Simulation summary

HfSn₃SSe₇ (P3m1), biaxially strained by -2.4% in the (0001) plane | rVV10 | energy relative to the unstrained cell 11.44 meV/atom | mean in-plane stress, positive in tension -3.018 GPa